formula  space group  system  functional  remark  isotropic ⁴³Ca hyperfine coupling a [MHz]  anisotropic ⁴³Ca hyperfine constant b (A∥ = a + 2b) [MHz]
monoclinic ZrO$_2$  -  pair made of substitutional calcium on the zirconium site and substitutional silicon on the zirconium site, charge -1, spin 1/2, about C1 symmetry, nucleus: Ca with 7 O at 2.19 to 2.61 Å, part of the defect, 4.69 Å from the atom with the most spin  DD-PBE0 on HSE06 geometries  this charge is never the stable one; the isotropic part lacks core polarization  -1.17  -0.59
monoclinic HfO2  P21/c  C on O's site next to Ca on Hf's site, charge -1, spin 1/2, on the O site with 3 Hf at a mean 2.08 Å, about C1 symmetry, nucleus: Ca with 6 O at 2.20 to 2.41 Å, part of the defect, 2.93 Å from the atom with the most spin  DD-PBE0 on HSE06 geometries  the isotropic part lacks core polarization  0.73  -0.07
beta-Ga$_2$O$_3$  C2/m  pair made of substitutional calcium on the gallium site and substitutional chlorine on the oxygen site, charge +1, spin 1/2, on the O site with 3 Ga at a mean 1.91 Å and the Ga site with 6 O at a mean 2.00 Å, about C1 symmetry, nucleus: Ca with 5 O at 2.11 to 2.36 Å and 1 Cl at 2.55 Å, part of the defect, 2.36 Å from the atom with the most spin  r2SCAN on HSE06 geometries  the isotropic part lacks core polarization  2.69  -0.14